Simulation summary

crystal	symmetry	case	theory	remark	result
reaction Ti(CH3)2Cp2* + H* → Ti(CH3)2(Cp)* + CpH* on Si-terminated C49-TiSi2(021) (axes a < c < b)	-	-	harmonic transition-state theory on optB88-vdW//rev-vdW-DF2	the same calculation in rev-vdW-DF2 missed its lab check on barriers; the saddle is only one stage's, and another may be higher; the barrier may be far too high, as the path may not begin at the reactant's lowest pose; DFT didn't follow the whole path	log10 of the forward rate constant in s⁻¹ at 200 °C, per site at unit coverages -7.3; log10 of the forward rate constant in s⁻¹ at 300 °C, per site at unit coverages -3.6; log10 of the forward rate constant in s⁻¹ at 400 °C, per site at unit coverages -1.1; log10 of the backward rate constant in site⁻¹ s⁻¹ at 300 °C and unit coverages -2.7
the reaction SiH2Cl2* → SiHCl2* + H* on Ni-terminated δ-Ni2Si(100) (axes b < a < c) precovered with 22.9 Ni per nm²	-	1.05 nm² cell	rev-vdW-DF2	not checked against measurements; an adsorbed state may be short-lived; it may split as it lands	reaction energy relative to isolated adsorbed species, without coadsorbate interactions -1.99 eV
reaction of In(CH3)3 with Si2Cl6 to form In(SiCl3)(CH3)2 and SiCl3CH3 in the gas phase	-	-	transition-state theory with Eckart tunneling on PBE0-D3(BJ)//ωB97X-D3(BJ)	not checked against measurements; a lower saddle may exist	log₁₀ of the second-order rate constant (cm³ molecule⁻¹ s⁻¹) in the infinite-pressure limit at 100 °C -28.6; log₁₀ of the second-order rate constant (cm³ molecule⁻¹ s⁻¹) in the infinite-pressure limit at 200 °C -26.0; log₁₀ of the second-order rate constant (cm³ molecule⁻¹ s⁻¹) in the infinite-pressure limit at 300 °C -24.2; log₁₀ of the second-order rate constant (cm³ molecule⁻¹ s⁻¹) in the infinite-pressure limit at 400 °C -23.0
single adatom of Mg at a step of type A (square microfacet) on Ag(111)	-	-	RPBE	-	energy at the lower step edge relative to the terrace -0.464 eV
Hf(NMe2)4 adsorbed on InP(100)-(2×2), ending in P dimers with one H each	-	coverage 0.72 per nm², intact	HSE06-D3//r2SCAN+rVV10	not checked against measurements	E_slab+ads − E_slab − E_ads,free -1.22 eV
non-crystalline In–Ga–Zn oxide with [In]:[Ga]:[Zn] = 3:2:1	-	O atom (bonded to 2 In and 2 Ga; 2.72 Å from the defect) at an O vacancy holding one H (charge -1; as H on metal; the missing O was bonded to 2 In, 1 Ga and 1 Zn; nearest metals Zn at 1.8 Å, Ga at 2.0 Å, In at 2.2 Å, In at 2.6 Å and In at 3.3 Å)	r2SCAN meta-GGA	such values missed their lab check; a learned potential made the glass; it may ionize in a larger cell; metals trap two of the electrons, and in HSE06 such forms are almost never as stable as charge +1; includes a lasting rearrangement of the glass	¹⁷O NMR quadrupolar coupling parameter C_Q -2.98 MHz; asymmetry η_Q of the quadrupole coupling tensor 0.71
silicon (100) (clean p(2×2) buckled-dimer starting surface, added fluorine coverage 13.5 nm⁻²)	-	one impact of a neutral 75 eV Ar atom, incident along the surface normal, impact point 0.1 Å from the centre of the widest gap among the topmost atoms, path 1.44 Å from F at 0.5 Å below the top and 0.89 Å from Si at 3.5 Å below the top, substrate at 0 K	PBEsol on r2SCAN geometries	not checked against measurements; the slab is thin for this impact; one trajectory, not a mean	long-term energy change, relaxed Ar-bearing slab and sputtered species at rest, relative to the intact slab plus the free Ar projectile 9.73 eV
amorphous In-Ga-Zn oxide (In:Ga:Zn = 4:1:1)	-	O atom (neighbours Ga at 1.85 Å (which has 3 O), Ga at 1.85 Å (4 O), In at 2.24 Å (6 O); 2.82 Å from the defect) at interstitial H (charge -1; as H on metal; nearest metals Ga at 1.6 Å, In at 2.0 Å, In at 3.1 Å, In at 3.3 Å and In at 3.4 Å)	LAK on r2SCAN geometries	such values missed their lab check; a learned potential made the glass; usually not the lowest form at this charge; includes a lasting rearrangement of the glass	¹⁷O NMR quadrupolar coupling parameter C_Q 6.11 MHz; asymmetry η_Q of the quadrupole coupling tensor 0.64
γ-InSe	R3m	point defect Co(i)	r2SCAN+rVV10	a lower state may be missing	unpaired electron number in the q = +2 state 3; unpaired electron number in the q = +1 state 2; unpaired electron number in the q = 0 state 1; local magnetic moment on the Co atom in charge state +2, within its PAW sphere 2.25 μB; local magnetic moment on the Co atom in charge state +1, within its PAW sphere 1.85 μB; local magnetic moment on the Co atom in charge state 0, within its PAW sphere 1.17 μB
amorphous ternary oxide containing indium and gallium in a mole ratio of 3 to 1	-	O atom (bonded to 3 In and 1 Ga; 3.81 Å from the defect) at interstitial H (charge -1; as H on metal; nearest metals In at 1.9 Å, In at 1.9 Å, In at 2.4 Å, In at 3.1 Å and In at 3.2 Å)	LAK on r2SCAN geometries	such values missed their lab check; a learned potential made the glass; usually not the lowest form at this charge	¹⁷O NMR quadrupolar coupling parameter C_Q -1.75 MHz
4H-SiC	P63mc	Cl on C's site next to Ga on Si's site, 4H polytype, charge -1, spin 1/2, on the hexagonal site of C and the hexagonal site of Si, about C1 symmetry, nucleus: Si with 4 C at 1.88 to 1.89 Å and 1 Si at 2.64 Å, 2.64 Å from the atom with the most spin	r2SCAN on HSE06 geometries	the isotropic part lacks core polarization	Fermi-contact hyperfine coupling a for silicon-29 -28.4 MHz; b(²⁹Si) (A∥ = a + 2b) -1.05 MHz
wurtzite Al0.67Sc0.33N(0001) film sandwiched between two Pt(111) electrodes under short-circuit boundary conditions	-	8 cation planes thick, ordered alloy with zigzag chains of the rarer cation, fcc Pt strained to fit the film, abrupt single-domain model, with Ti in place of the metal of the electrode's first plane at its top interface, polarized away from the top interface, at the interface that the polarization points away from	r2SCAN+rVV10	not checked against measurements; an electrode reconstructed	areal density of contacts between nitrogen in the film and titanium in the electrode 25.3 per nm²; smallest interatomic separation between film-side N and electrode-side Ti 2.11 Å; average contact length d_avg from nitrogen in the film to titanium in the electrode 2.26 Å; areal density of contacts between aluminum in the film and titanium in the electrode 18.1 per nm²; smallest interatomic separation between film-side Al and electrode-side Ti 2.62 Å; average contact length d_avg from aluminum in the film to titanium in the electrode 2.94 Å
non-crystalline In–Ga–Zn oxide with [In]:[Ga]:[Zn] = 1:4:1	-	O atom (bonded to 3 Ga; 3.21 Å from the defect) at interstitial H (charge +1; as a hydroxyl; nearest metals Zn at 2.4 Å, Ga at 2.6 Å, In at 2.7 Å, Ga at 2.9 Å and Ga at 3.3 Å)	LAK on r2SCAN geometries	such values missed their lab check; a learned potential made the glass	¹⁷O NMR quadrupolar coupling parameter C_Q 5.28 MHz
amorphous ternary oxide containing indium and gallium in a mole ratio of 2 to 1	-	O atom (bonded to 3 In at 2.03 to 2.11 Å), defect-free, melt-quenched sample 4	LAK on r2SCAN geometries	such values missed their lab check; a learned potential made the glass	¹⁷O NMR quadrupolar coupling parameter C_Q 4.07 MHz
monolayer of MoS2, then modified (S replaced by 2 O: 2.9 per nm²)	-	recoil ejection of O from the surface, outermost O atom with 1 O-Mo bond to the surface, recoil along the outward surface normal, 1.40 nm² cell, 0 K	r2SCAN meta-GGA	not checked against measurements	energy cost of removing a neutral oxygen atom with all atomic positions fixed 6.32 eV
InGaZnO4	P2/m	(Al(Zn)–V(In)) defect complex, cation-ordered structure, In site coordinated by 6 O, average distance 2.19 Å, total magnetic moment 1 μB for q = -1 and 0 μB for q = -2	HISS	such barriers missed their lab check, and real ones can be far lower	classical thermal barrier for electron capture from the 1D configuration-coordinate model, starting charge state -1 0.11 eV; Marcus electron-capture barrier, q = -1 0.13 eV; nonradiative hole capture barrier in the Marcus approximation, charge state -2 before capture 0.06 eV
sigma-9 (221)[1-10] symmetric tilt grain boundary in bcc Mo containing Ir	-	one segregated atom for every 0.89 nm² of boundary	r2SCAN meta-GGA	only its sign was checked against measurements	Rice-Wang change in work of separation per solute atom, solute at its most stable site on either fracture surface (negative if embrittling) 0.67 eV; change in the Griffith work of interfacial separation due to the solute (most stable site on either fracture surface) 0.12 J m-2
ZrN	Fm-3m	point defect S(i), most stable site, S replaces N and kicks it off its lattice site, S bonded to 6 Zr, displaced N off-lattice, S referenced to S2 gas	RPBE on rescaled r2SCAN geometries	not checked against measurements; the lowest interstitial has a host atom off its site, which may take a high barrier to reach; in the undisturbed crystal it would dissolve less, bind to vacancies much more strongly and perhaps move faster; the small cell strains the interstitial, raising its energy	E_sol (no ZPE) 4.63 eV; zero-point-corrected dissolution energy (zero-point term from r²SCAN) 4.68 eV
Cl/Co(0001) with 19.0 Cl atoms nm⁻² adsorbed on the originally clean surface	-	periodic surface cell, 0.63 nm² in area	r2SCAN+rVV10	a lower structure may exist; a rebuilt layer, which a real surface needn't reach	mean Bader charge of added Cl bonded to 2 Co -0.57 e; d_Cl-Co (avg.), added Cl bound to 2 Co 2.284 Å
interstitial O near the interface of SiO2 on Si0.5Ge0.5(001) strained to Si	-	0.8 Å into the Si0.5Ge0.5 from interface 2, bonded to 2 Si at charge 0, bonded to 2 Si at charge -2	HISS	one site in one model; the defect moves or rebonds away from this site; not converged with the cell's size; its depth differs with its charge; the same calculation in HSE06 missed its lab check	Hubbard U of the defect level, U_eff, with q = -1 as the middle charge state -2.55 eV
Zr on Si's site near the interface of Hf0.5Zr0.5O2/SiO2 on Si(001)	-	0.8 Å into the amorphous SiO2 from interface 3, the second interface of SiO2 with Hf0.5Zr0.5O2, at a site bonded to 4 O	HSE06 hybrid DFT	one site in one model; shallow levels aren't counted	stable charge q for E_V ≤ E_F ≤ E_C of Si 0.00 e
initial complex of TaH3Br2 with BH3 on the gas-phase ligand-exchange pathway to TaH4Br + BH2Br	-	singlet spin state	ωB97X-D3(BJ)	-	r(B–Br) for the bond made in the reaction 3.60 Å; B–Br Mayer BO (bond made in the reaction) 0.00
near-interfacial V_O in an amorphous HfO2/In2O3 bilayer, both layers amorphous	-	depth in a-HfO2 = 5.4 Å, relative to interface 1	TASK	one site in one model; one charge is only metastable; the defect moves or rebonds away from this site; a lower structure may be missing; the same calculation in HSE06 missed its lab check	+2/+1 trap level above the valence band edge of amorphous In2O3 4.96 eV; +2/0 trap level above the valence band edge of amorphous In2O3 3.95 eV
ordered In0.25Al0.75P	P-43m	point defect Re(In), ordered alloy	r2SCAN meta-GGA	-	Bader charge of the Re atom in charge state +2 0.74 e; Bader charge of the Re atom in charge state +1 0.67 e; Bader charge of the Re atom in charge state 0 0.56 e; Bader charge of the Re atom in charge state -1 0.45 e